DFT results

KCu<sub>4</sub>P<sub>3</sub> (R-3m) by r²SCAN -> formation energy from the elements -0.2 eV/atom
Sn<sub>4</sub>SiGe<sub>5</sub> (R3m) by PBEsol -> formation energy from the elements 0.1 eV/atom
Ga4Al4P3As5 (Cm) by r²SCAN -> cell volume per atom 22 A^3/atom
BaZnAsH (P3m1) by PBEsol (remark: doubtful) -> static ε<sub>r</sub> 18
W3MoS2Se6 (P3m1), -0.75% biaxial strain in the (0001) plane by PET-OMat-S+D3(BJ) (machine-learned potential) -> cell volume per atom 19 A^3/atom
WC-type molybdenum phosphide, under +1.5% shear between [0001] and [11-20] by WC -> electronic density of states near the Fermi level (within about 0.2 eV) 0.407 states/eV per atom, mean magnitude of the group velocity on the Fermi surface 6.019 10⁵ m/s
LiK<sub>2</sub>BiCl<sub>6</sub> (R3) by PBEsol -> formation energy from the elements -1.6 eV/atom
Ta<sub>3</sub>Mo<sub>3</sub>Al<sub>2</sub>C<sub>4</sub> (P3m1) by WC -> electronic density of states near the Fermi level (within about 0.4 eV) 0.573 states/eV per atom
IrCu (I4<sub>1</sub>/amd) by PET-OMat-S (machine-learned potential) -> Hill shear modulus 84.50 GPa, E<sub>VRH</sub> 226.2 GPa, elastic stiffness coefficient c<sub>11</sub> 297.8 GPa, elastic stiffness coefficient c<sub>12</sub> 181.3 GPa, elastic stiffness coefficient c<sub>13</sub> 202.1 GPa, elastic stiffness coefficient c<sub>33</sub> 344.4 GPa
ZrCdCu (P-6m2) by r2SCAN+rVV10 -> ρλ perpendicular to the c-axis 31.24 10⁻¹⁶ Ω m², ρλ figure of merit for c-axis transport 5.869 10⁻¹⁶ Ω m²
NaLiSe (P4/nmm) by HSE06 -> calculated minimum direct band gap 3.463 eV
CoZn (Pm-3m) by PBEsol -> electronic density of states near the Fermi level (within about 0.2 eV) 1.433 states/eV per atom, mean magnitude of the group velocity on the Fermi surface 2.113 10⁵ m/s, spin polarization near E<sub>F</sub> -82.07 %, Hill shear modulus 71.67 GPa, E<sub>VRH</sub> 190.7 GPa, elastic stiffness coefficient c<sub>11</sub> 217.6 GPa